Simulation summary

Crystal; Space group; Theory; E_nonpolar − E_polar [meV/atom]; Polarisation reversal barrier [meV/atom]
copper iodide CuI; P3m1; r²SCAN+rVV10; 136.1; 136.1